Simulation summary

Task: estimate the PBEsol result for the band of the Si-F stretch of F bonded to Si (mixed with the motion of the slab's own bonds; 8 modes per cell) on α-cristobalite SiO2(101) with 4.9 F per nm² (A$_{cell}$ = 1.6 nm²) (remark: such values missed their lab check in r2SCAN+rVV10).
Answer: harmonic band position averaged over modes with intensities as weights 957 cm-1

Q: What does PBEsol give for the band of the antisymmetric Si-H stretch of SiH2 bonded to two Ge (one mode per cell) at the reacting site after the step SiH2(g) → SiH2* (at the two atoms of one dimer (bare Ge and bare Ge)) on clean Si(001)-2×1 (2.4 nm² cell) (remark: the product may have lower forms)?
A: The ω$_{harm}$ is 2159 cm-1.

Task: estimate the PBEsol at r²SCAN's lattice result for the N$_{i}$ defect in cubic indium oxide (charge 0, C1 symmetry, local vibrational mode: the 3rd highest of 3, in a phonon gap) (remark: its lab check passed, but had no case like this).
Answer: harmonic vibrational wavenumber 277 cm-1

Task: estimate the PBEsol result for the band of the Ge-H stretch of GeH bonded to three Ge (3 modes per cell) at the reacting site after the step H2S(g) → SH* + H* (at two bonded surface atoms (bare Ge and bare Ge)) on otherwise hydrogen-covered germanium (110) face (A$_{cell}$ = 1.4 nm²) (remark: the product may have lower forms).
Answer: harmonic band position averaged over modes with intensities as weights 1993 cm-1

Task: estimate the RPBE at r²SCAN's lattice result for H$_{i}$-C$_{O}$ in monoclinic zirconia in #14 (charge +3, at a 3-fold site of O, C1 symmetry, local vibrational mode: the 3rd highest of 5, a bend or wag of H across its bond to C).
Answer: harmonic vibrational wavenumber 1120 cm-1

Q: What does r²SCAN+rVV10 give for the band of the symmetric N-H stretch of NH2 bonded to Si (one mode per cell) at the reacting site before the step N-MoF5* + NH3 → N-MoF4(NH2)* + HF (earlier: MoF6 binds at N-H and loses F as HF; one surface proton had also moved) on β-Si3N4(0001) with 6.0 NH2 and 6.0 NH per nm² (1.5 nm² cell) (remark: such values missed their lab check in r2SCAN+rVV10)?
A: The ω$_{harm}$ is 3504 cm-1, the Morse-corrected vibrational frequency is 3347 cm-1 and the harmonic band position after H → D exchange is 2534 cm-1.

Q: What does r²SCAN+rVV10 give for the band of the bend of OH bonded to two Hf (the 3rd highest in wavenumber of 4 such; one mode per cell) at the reacting site after the step O-H* + SiMe3(NMe2) → O-SiMe3* + HNMe2 on hydroxylated m-HfO$_{2}$($\bar{1}$11) with 2.3 terminal and 2.3 bridging OH groups per nm² (A$_{cell}$ = 1.3 nm²) (remark: such values missed their lab check in r2SCAN+rVV10; the product may have lower forms)?
A: The ω$_{harm}$ is 814 cm-1 and the harmonic band position after H → D exchange is 613 cm-1.

Q: What does PBEsol give for the band of the bend of CH bonded to two C and Ru (mixed with the bend of NH bonded to C and Ru; C-C stretch of CH bonded to two C and Ru; the 4th highest in wavenumber of 7 such; 3 modes per cell) at the reacting site after the step aniline → NHPh* + H* (aniline dissociates at a bond to H) on clean Ru(0001) (A$_{cell}$ = 1.0 nm²) (remark: such values missed their lab check in r2SCAN+rVV10; the product may have lower forms)?
A: The harmonic band position averaged over modes with intensities as weights is 1077 cm-1.

Task: estimate the ωB97X-D3(BJ) result for gaseous Ta(O)H2⁺ (singlet, cation of: dihydridooxotantalum).
Answer: harmonic wavenumber of normal mode 1 of 6 in order of increasing frequency 518 cm-1, harmonic wavenumber of normal mode 2 of 6 in order of increasing frequency 664 cm-1, harmonic wavenumber of normal mode 3 of 6 in order of increasing frequency 687 cm-1, harmonic wavenumber of normal mode 4 of 6 in order of increasing frequency 1133 cm-1, harmonic wavenumber of normal mode 5 of 6 in order of increasing frequency 2027 cm-1 and harmonic wavenumber of normal mode 6 of 6 in order of increasing frequency 2045 cm-1

Task: estimate the r2SCAN result for C on Al's site next to interstitial O in alpha-Al2O3 in R-3c (charge +2, C1 symmetry, local vibrational mode: the 3rd highest of 5, shared by the defect's O and C) (remark: its lab check passed, but had no case like this).
Answer: harmonic vibrational wavenumber 1025 cm-1, harmonic frequency with ¹³C substituted for ¹²C at the defect C atom 1004 cm-1 and harmonic vibrational frequency with ¹⁸O substituted for ¹⁶O at the defect O atom 1017 cm-1

Q: What does HSE06 at r²SCAN's lattice give for the H$_{i}$ defect in monoclinic ordered Hf$_{0.5}$Zr$_{0.5}$O$_{2}$ in #7 (polar orthorhombic phase, Hf and Zr in alternate (001) planes, charge -1, C1 symmetry, local vibrational mode: the 3rd highest of 3)?
A: The harmonic mode frequency ω (96-site supercell, Brillouin zone sampled at one point) is 1114 cm-1.

Q: What does r2SCAN give for H$_{i}$-C$_{i}$ in 4H-silicon carbide (4H polytype, charge -1, C1 symmetry, local vibrational mode: the highest of 7 found about its light atoms, mainly a stretch of C-H) (remark: further local modes may be missing)?
A: The harmonic vibrational wavenumber is 2980 cm-1, the harmonic frequency with the defect's H replaced by D is 2181 cm-1 and the harmonic frequency with ¹³C substituted for ¹²C at the defect C atom is 2972 cm-1.

Task: estimate the r²SCAN+rVV10 result for the band of the scissor of NH2 bonded to Ga (mixed with the antisymmetric deformation of NH3 bonded to Ga; the 2nd highest in wavenumber of 4 such; 3 modes per cell) on GaN(0001) with three NH$_{2}$ and one NH$_{3}$ per four surface Ga atoms (one adsorbate on each) (A$_{cell}$ = 1.0 nm²) (remark: the slab has an unscreened polarization field).
Answer: harmonic band position averaged over modes with intensities as weights 1605 cm-1 and harmonic band position after H → D exchange 1168 cm-1

Q: What does r²SCAN+rVV10 give for the band of the bend of NH bonded to Al and N (one mode per cell) at the reacting site after the step N2H4(g) → N2H3* + H* (at two bonded surface atoms (bare Al and bare N)) on clean AlN(10-10) (A$_{cell}$ = 1.2 nm²) (remark: the product may have lower forms)?
A: The ω$_{harm}$ is 1428 cm-1 and the harmonic band position after H → D exchange is 1106 cm-1.

Q: What does r²SCAN+rVV10 give for the band of the antisymmetric Ti-O stretch of O bonded to three Ti (22 modes per cell) on TiN(111), with a full layer of O in the places of the next N (A$_{cell}$ = 0.9 nm²) (remark: such values missed their lab check in r2SCAN+rVV10; an idealized termination; less sure, as it couples to atoms that were held)?
A: The harmonic band position averaged over modes with intensities as weights is 412 cm-1.